When the reaction Al(CH3CH(CH2)CH3)(Cp)* → Al(Cp)* + CH3CH(CH2)CH3* on Al/Ru-terminated RuAl(110) is calculated with rev-vdW-DF2 (remark: this method puts whole depositions too far uphill; an adsorbate's ring lies on the surface, and has nearly left its metal), the reaction energy for separately adsorbed reactants and products is 0.05 eV.
We ran optB88-vdW//rev-vdW-DF2 on N₂H₄* → 2 NH₂* on F-precovered Ir(211) (12.8 F/nm²) (1.09 nm² cell) (remark: not checked against measurements; the layer rearranges into a higher form than its reference, and a lower one may exist) and found that its reaction energy for separately adsorbed reactants and products is 0.01 eV.